Calculated properties

According to PBEsol, W5Mn3 (I4/mmm) (remark: doubtful) has a bulk modulus K of 296 GPa.
At the PET-OMat-S (machine-learned potential) level, Ti$_{3}$Co$_{4}$Cu (R$\bar{3}$m, No. 166) shows a bulk modulus K of 170 GPa.
According to PET-OMat-S (machine-learned potential), ZrFe2Sn (Fm-3m) has a bulk modulus K of 150 GPa.
According to MACE-MPA-0 (machine-learned potential), ScAgIn2 (Pm-3m) has a bulk modulus K of 55 GPa.
At the SOGGA level, ordered AlSb$_{0.5}$As$_{0.5}$ (R$\bar{3}$m, No. 166) shows a bulk modulus K of 58 GPa.
At the PBEsol level, lithiotantite (LiTa$_{3}$O$_{8}$) shows a bulk modulus K of 115 GPa.
At the r2SCAN level, Ca2Pt2In (Immm) shows a bulk modulus K of 83 GPa.
According to PET-OMat-S (machine-learned potential), VNi$_{5}$As (P4/mmm, No. 123) has a bulk modulus K of 169 GPa.
At the PET-MAD-S 1.6 (machine-learned potential) level, Hg$_{3}$Cd$_{5}$S$_{7}$Se (P3m1, No. 156) shows a bulk modulus K of 56 GPa.
According to PET-OMat-S (machine-learned potential), V$_{5}$Fe (Cmmm, No. 65) has a bulk modulus K of 190 GPa.
According to r2SCAN, Ba5AgZn4 (P4/mmm) has a bulk modulus K of 23 GPa.
According to MACE-MPA-0 (machine-learned potential), IrCoZn$_{6}$ (Pmm2, No. 25) has a bulk modulus K of 121 GPa.